According to r2SCAN meta-GGA, the H-Mg pair (Hᵢ–Mg_B) in h-BN in P6₃/mmc (at the measured lattice, charge +1, C1 but nearly Cs symmetry, atom: the defect's H, with 1 N and 1 Mg as neighbours) has a bond angle N-H-Mg of 75 degrees, a distance H···N (to the nearest acceptor that the N-H faces) of 2.19 Å, a distance N···N (to the nearest acceptor that the N-H faces) of 2.74 Å and an angle N-H···N (to the nearest acceptor that the N-H faces) of 112 degrees.